DFT results

clean Ru(0001), full inhibitor layer of pinacolborane (bound by HBpin → BC6H12O2* + ½ H2), 1.57 nm² cell, 2.5 molecules per nm² | r2SCAN+rVV10 | average Bader charge on each molecule's largest adsorbed fragment -0.17 e